{"compound": "rhombohedral GeMg2O12Sn3Zn2", "space_group": "R3, #146", "method": "PBE", "enthalpy of mixing ΔH_mix from the R3 end members MgZnSn2O6 and MgZnGe2O6 [meV per atom]": 14.52}